cubic AlLu (space group #221), +1.6% uniaxial strain along [001] | HSE06 hybrid DFT | mean density of states in a window of roughly ±0.2 eV centred on EF: 0.345 states/eV per atom | Fermi velocity averaged over the Fermi surface: 8.020 10⁵ m/s | strain-induced change in total energy: 1.122 meV atom⁻¹ | stress along the uniaxial loading direction (positive for tension): 1.018 GPa
POFCl2 (space group P21/c), at 6 GPa | GW (G0W0 from HSE06) | calculated bandgap: 9.26 eV
tetragonal Bi₂Mg₂Sr (space group #139), -1% biaxial strain in the (001) plane | SevenNet-l3i5+D3(BJ) (machine-learned potential) | strain-induced change in total energy: 1.031 meV atom⁻¹ | ⟨σ∥⟩ (tension positive): -0.549 GPa
trigonal PbGe₈Si₃ (space group #156) | LAK | mean atomic volume: 24.7 Å^3/atom